With HSE06 + one-dimensional multiphonon theory, we obtain for interstitial Ni in monoclinic HfO2 (total spin moment of 0 μB in the +2 charge state and 1 μB in the +1 charge state) (remark: a lower electronic state was found; other routes probably dominate; depends on where the coupling is taken; such values missed their lab check badly, and real capture can be far faster) a direct nonradiative multiphonon electron capture cross section at room temperature, initial charge state +2 of 1.3e-22 cm², a direct nonradiative multiphonon electron capture cross section at T = 150 K, initial charge state +2 of 5.4e-23 cm², a direct nonradiative multiphonon electron capture cross section at T = 450 K, initial charge state +2 of 5.3e-22 cm², an electron capture coefficient C_n at room temperature by direct multiphonon capture, initial charge state +2 of 1.2e-15 cm³/s and an apparent activation energy for thermally activated electron capture, from σ_n(T) near 300 K, capture at charge +2 of 0.07 eV.
With DFT-r2SCAN, we obtain for F in an interstitial site at the N-terminated wurtzite-AlN(000-1)/NiAl(110) coincidence interface (0.93 nm² of interface per solute atom, surface cell ratio 8:11, relative rotation 12.4°, residual AlN strain 3.7% / -2.7%) (remark: this method missed its lab check; an idealized interface, with no sites tried inside the AlN; a lower, rearranged form on a fracture surface isn't counted; the conductor would break within itself first) a Rice-Wang change in work of separation per solute atom, solute on the NiAl fracture surface (negative if embrittling) of -1.38 eV and a shift in the work of separation per unit interface area due to segregation, for cleavage leaving the solute on NiAl of -0.24 J/m².
Calculations on an O atom (bonded to 4 Zn; 3.89 Å from the defect) at an O vacancy (charge +2; the missing O was bonded to 1 Ga and 2 Zn; nearest metals Zn at 2.1 Å, Zn at 2.3 Å, Ga at 2.9 Å, Zn at 3.1 Å and Zn at 3.2 Å) in In-Ga-Zn oxide (amorphous, 1:1:4 metal atomic ratio) with LAK on r2SCAN geometries (remark: such values missed their lab check; a learned potential made the glass; the sign means little, as η is near 1) yield a ¹⁷O NMR quadrupolar coupling parameter C_Q of 2.14 MHz.
With LAK on r2SCAN geometries, we obtain for an O atom (bonded to 2 In and 2 Ga; 3.70 Å from the defect) at an O vacancy holding one H (charge -1; as H on metal; the missing O was bonded to 4 In; nearest metals In at 1.7 Å, In at 2.3 Å, In at 2.4 Å, In at 2.7 Å and In at 3.2 Å) in amorphous In-Ga oxide (In:Ga = 3:1) (remark: such values missed their lab check; a learned potential made the glass; it may ionize in a larger cell; metals trap two of the electrons, and in HSE06 such forms are almost never as stable as charge +1) a ¹⁷O NMR quadrupolar coupling parameter C_Q of -2.46 MHz.
Calculations on HfO2:Be (Pca2₁, 3.12% cation-site substitution, 1.56% of O sites vacant for charge balance) ((111) film, biaxial strain ε = -2%, one Hf31BeO63 quasirandom cell, lowest-lying unconstrained +P to −P path found, 32 f.u.) with r2SCAN+rVV10 yield an average volume per cation in the transition-state structure of 32.55 Å^3 and a calculated energy gap (at the transition state) of 4.07 eV.
Calculations on a C atom (bonded to 4 Si at 1.87 to 1.90 Å; 2.4 Å from the defect's centre; 3.3 Å into the 4H-SiC from the interface at the C face (000-1) of 4H-SiC) at interstitial H (charge 0; spin moment 1 μB; 2.1 Å into the 4H-SiC from the interface at the C face (000-1) of 4H-SiC) in a stack of SiO2/4H-SiC structure (polar faces) after nitridation with PBEsol ΔSCF on HSE06 geometries (remark: atoms' shifts narrowly missed their lab check; one small model of the interface; the mean of any spin-split line) yield a C 1s binding energy shift with respect to the same atom without the defect of -0.21 eV.
With r2SCAN+rVV10 on r2SCAN geometries, we obtain for (111) cleavage through a layer of substitutional Ta on Rh sites in Rh in Fm-3m (Ta coverage 4.0 atoms nm⁻² or 1 per 4 primitive 1×1 cells, no net cell charge, cleavage through a 2.19 Å interlayer gap) (remark: the same calculation in r2SCAN missed its lab check; r2SCAN probably overstates the clean faces' magnetism) an E_seg per Ta atom (bulk → relaxed cleavage surface, negative values weaken cohesion) of 0.46 eV and a relaxed (W_sep − W_sep,pure)/W_sep,pure of 5.6 %.
With DFT-HSE06, we obtain for Ca on Al's site next to Ga on Al's site in wurtzite AlN in P63mc (charge 0, spin 1/2, about C1 symmetry, nucleus: N with 3 Al at 1.88 to 1.90 Å and 1 Ga at 1.91 Å, 2.85 Å from the atom with the most spin) a smallest-magnitude principal value of the ¹⁴N hyperfine tensor of 0.01 MHz, a ¹⁴N HFC principal value A_ii (second largest in magnitude) of -0.03 MHz, a largest-magnitude principal value of the ¹⁴N hyperfine tensor of 10.7 MHz and a core-polarization contribution to the ¹⁴N isotropic hyperfine coupling constant of -3.45 MHz.
Calculations on AlH(CH3)2 on the Al/Rh-terminated (110) surface of RhAl at an initial CH3 coverage of 7.9 nm⁻² (surface cell area 1.01 nm²) with RPBE//rev-vdW-DF2 (remark: the same calculation in rev-vdW-DF2 missed its lab check on clean surfaces) yield an E_ads (negative if bound) of 0.09 eV.
With r2SCAN-D4//ωB97X-D3(BJ), we obtain for the reaction Nb(CF3)Cl4(g) + e⁻ → Nb(CF3)Cl3⁻(g) + Cl(g) (remark: not checked against measurements) an E_th (thermochemical, 0 K) of 0.57 eV.
Calculations on Ru at the fcc Cu Σ13(431)[-111] STGB (sitting substitutionally on Cu positions, solute excess counted as 1.02 solute atoms per nm²) with r2SCAN + Landauer transport (remark: this method missed its lab check on pure metals' clean boundaries; what a magnetic solute adds depends strongly on the functional; the functionals differ on the solute's moment; may not be converged) yield a spin-up resistance-area product of 0.489 fΩ m² and a specific resistance, ↓ spin channel only of 0.713 fΩ m².
With RPBE on r2SCAN geometries, we obtain for Cr migration by the vacancy mechanism in RuSi in Pm-3m (on Ru's site, paired with a vacancy of Ru, rich limits set by the pure elements or spontaneous vacancies, ignoring other compounds) (remark: the same calculation in r2SCAN missed its lab check; may not be converged with the cell's size; an upper bound; sensitive to the numerical settings; diffusion in real samples may be far faster) a Q with thermal equilibrium vacancies (Ru-rich limit) of 4.53 eV and a Q with thermal equilibrium vacancies (Si-rich limit) of 4.06 eV.
Calculations on the band of the bend of OH bonded to two Zn (mixed with the bend of OH bonded to Ga; the higher in wavenumber of 2 such; one mode per cell) at the reacting site before the step O-H* + O-SiH3* → (O)2SiH2* + H2 (earlier: SiH3(NiPr2) binds at O-H and loses NiPr2 as HNiPr2) on amorphous InGaZnO4 with a surface OH density of 6.9 nm⁻² (cell area 1.2 nm²) with DFT-PBEsol (remark: such values missed their lab check in r2SCAN+rVV10; one small patch, and a learned potential made the glass) yield a harmonic vibrational wavenumber ν̃ of 898 1/cm.
Calculations on HBr-treated bixbyite Y2O3(111) (bare before treatment, 0.5 HBr/nm² adsorbed) (1.94 nm² surface cell) with r2SCAN+rVV10 (remark: from a provisional projection) yield a mean ICOHP per H-O bond, added H with 1 O neighbors of -9.34 eV and a mean H-O bond order (ICOBI) for added H bonded to 1 O of 0.81.
With r2SCAN ΔSCF on HSE06 geometries, we obtain for a Zr atom (bonded to 6 O at 1.94 to 2.55 Å; 2.8 Å from the defect's centre; 1.8 Å into the amorphous ZrO2 from the interface) at interstitial H (charge +1; 0.9 Å into the amorphous ZrO2 from the interface) in a stack of a-ZrO2-coated a-SiO2 (remark: atoms' shifts narrowly missed their lab check; one small model of the interface; includes a wider rearrangement of the stack) a ΔBE(Zr 3d) vs. the interior mean of defect-free amorphous ZrO2 of 0.25 eV.
Calculations on an O atom (bonded to 1 In and 2 Ga; 3.96 Å from the defect) at interstitial H (charge +1; as a hydroxyl; nearest metals Ga at 2.3 Å, Ga at 2.5 Å, In at 2.7 Å, In at 2.8 Å and Ga at 3.3 Å) in indium gallium oxide (amorphous, 1 In per 1 Ga) with DFT-r2SCAN (remark: not checked against measurements; a learned potential made the glass; includes a lasting rearrangement of the glass; without the cell's charged background, about 0.2 eV higher per unit of positive charge; with the core hole its sign may differ) yield an initial-state oxygen 1s core-electron binding energy minus its mean value in the film without defects of 0.04 eV and an initial-state chemical shift of the O 1s XPS binding energy from the same atom's defect-free value of 0.01 eV.